First-principles data

G0W0@ωB97X-D3(BJ)//ωB97X-D3(BJ) gives gaseous ZnEt2(NCMe) (name: (acetonitrile)diethylzinc) (remark: not checked against measurements) an electron binding energy of occupied level 14, numbered downward from the highest with degenerate levels taken together of 15.4 eV, an electron binding energy of occupied level 15, numbered downward from the highest with degenerate levels taken together of 15.7 eV, an electron binding energy of occupied level 16, numbered downward from the highest with degenerate levels taken together of 16.7 eV, an electron binding energy of occupied level 17, numbered downward from the highest with degenerate levels taken together of 18.1 eV, an electron binding energy of occupied level 18, numbered downward from the highest with degenerate levels taken together of 19.0 eV and an electron binding energy of occupied level 19, numbered downward from the highest with degenerate levels taken together of 19.2 eV.
G0W0@ωB97X-D3(BJ)//ωB97X-D3(BJ) predicts that gaseous GaH2(NEt2) (name: (diethylamido)dihydridogallium) (remark: not checked against measurements) has an electron binding energy of occupied level 14, numbered downward from the highest with degenerate levels taken together of 20.8 eV, an electron binding energy of occupied level 15, numbered downward from the highest with degenerate levels taken together of 22.8 eV, an electron binding energy of occupied level 16, numbered downward from the highest with degenerate levels taken together of 24.2 eV, an electron binding energy of occupied level 17, numbered downward from the highest with degenerate levels taken together of 25.8 eV and an electron binding energy of occupied level 18, numbered downward from the highest with degenerate levels taken together of 27.5 eV.
G0W0@ωB97X-D3(BJ)//ωB97X-D3(BJ) predicts that gaseous AlBr3(PMe3) (name: tribromo(trimethylphosphine)aluminium) (remark: not checked against measurements) has an electron binding energy of occupied level 14, numbered downward from the highest with degenerate levels taken together of 25.6 eV.
G0W0@ωB97X-D3(BJ)//ωB97X-D3(BJ) predicts that gaseous MgCl(NEt2) (name: chloro(diethylamido)magnesium) (remark: not checked against measurements) has an electron binding energy of occupied level 14, numbered downward from the highest with degenerate levels taken together of 20.4 eV, an electron binding energy of occupied level 15, numbered downward from the highest with degenerate levels taken together of 23.0 eV, an electron binding energy of occupied level 16, numbered downward from the highest with degenerate levels taken together of 23.7 eV, an electron binding energy of occupied level 17, numbered downward from the highest with degenerate levels taken together of 24.7 eV and an electron binding energy of occupied level 18, numbered downward from the highest with degenerate levels taken together of 27.1 eV.
G0W0@ωB97X-D3(BJ)//ωB97X-D3(BJ) predicts that gaseous SnH2(NMe2)2 (name: bis(dimethylamido)dihydridotin) (remark: not checked against measurements) has an electron binding energy of occupied level 14, numbered downward from the highest with degenerate levels taken together of 20.2 eV, an electron binding energy of occupied level 15, numbered downward from the highest with degenerate levels taken together of 22.7 eV and an electron binding energy of occupied level 16, numbered downward from the highest with degenerate levels taken together of 27.2 eV.
G0W0@ωB97X-D3(BJ)//ωB97X-D3(BJ) gives gaseous AlBr3(py) (name: tribromo(pyridine)aluminium) (remark: not checked against measurements) an electron binding energy of occupied level 14, numbered downward from the highest with degenerate levels taken together of 17.7 eV, an electron binding energy of occupied level 15, numbered downward from the highest with degenerate levels taken together of 19.4 eV, an electron binding energy of occupied level 16, numbered downward from the highest with degenerate levels taken together of 22.1 eV, an electron binding energy of occupied level 17, numbered downward from the highest with degenerate levels taken together of 23.2 eV, an electron binding energy of occupied level 18, numbered downward from the highest with degenerate levels taken together of 25.8 eV and an electron binding energy of occupied level 19, numbered downward from the highest with degenerate levels taken together of 26.7 eV.
G0W0@ωB97X-D3(BJ)//ωB97X-D3(BJ) gives gaseous InCl2(NC4H8) (name: dichloro(pyrrolidino)indium) (remark: not checked against measurements) an electron binding energy of occupied level 14, numbered downward from the highest with degenerate levels taken together of 16.3 eV, an electron binding energy of occupied level 15, numbered downward from the highest with degenerate levels taken together of 17.1 eV, an electron binding energy of occupied level 16, numbered downward from the highest with degenerate levels taken together of 19.4 eV, an electron binding energy of occupied level 17, numbered downward from the highest with degenerate levels taken together of 19.5 eV, an electron binding energy of occupied level 18, numbered downward from the highest with degenerate levels taken together of 23.4 eV and an electron binding energy of occupied level 19, numbered downward from the highest with degenerate levels taken together of 23.8 eV.
G0W0@ωB97X-D3(BJ)//ωB97X-D3(BJ) predicts that gaseous InMe2(dmae) (name: (2-dimethylaminoethoxo)dimethylindium) (remark: not checked against measurements) has an electron binding energy of occupied level 14, numbered downward from the highest with degenerate levels taken together of 17.0 eV, an electron binding energy of occupied level 15, numbered downward from the highest with degenerate levels taken together of 19.2 eV, an electron binding energy of occupied level 16, numbered downward from the highest with degenerate levels taken together of 21.1 eV, an electron binding energy of occupied level 17, numbered downward from the highest with degenerate levels taken together of 21.2 eV, an electron binding energy of occupied level 18, numbered downward from the highest with degenerate levels taken together of 23.1 eV and an electron binding energy of occupied level 19, numbered downward from the highest with degenerate levels taken together of 23.3 eV.